Simulation summary

formula & case & theory & remark & defect level (+2/0) above EV of a-In2O3 [eV] \\
\hline
an O vacancy with added 2 F near the interface of amorphous HfO2 on amorphous In2O3 & 0.6 Å into the amorphous In2O3 from interface 1 & HISS & one site in one model; the same calculation in HSE06 missed its lab check & 1.34 \\